DFT results

As2SO6 (P21212), interstitial As
functional: HSE06
remark: further charges may be stable
transition level above valence band (0/-1): 3.26 eV
transition level below conduction band (0/-1): 2.53 eV
transition level above valence band (-1/-2): 3.88 eV
transition level below conduction band (-1/-2): 1.91 eV
transition level above valence band (-2/-3): 5.00 eV
transition level below conduction band (-2/-3): 0.79 eV